Computed values

Y₂AlN₃ (space group P-3m1) | PET-OMAD-S (machine-learned potential) | average volume per atom: 12.3 Å3/atom
hexagonal Na₃Bi (space group P6₃/mmc) | PET-OMat-S (machine-learned potential) | average volume per atom: 31.9 Å3/atom
Ba2TaSnO6 (space group P4/mmm), 2 + 2 superlattice | MACE-MPA-0 (machine-learned potential) | average volume per atom: 14.6 Å3/atom
Co2AgPd (space group P-6m2), 3 + 3 superlattice | EAM (force field) | average volume per atom: 13.7 Å3/atom